Calculated properties

orthorhombic LiZnCl3 (lithium zinc chloride) (Cmc21), two-dimensional crystal, 3 monolayers
functional: LDA
theoretical minimum direct energy gap: 4.187 eV

orthorhombic Au6Ag2Ge (gold silver germanide) (Cmmm), (110) facet, thickness t = 13.8 Å
functional: WC
electronic density of states near the Fermi level (within about 0.2 eV): 0.369 states/eV per atom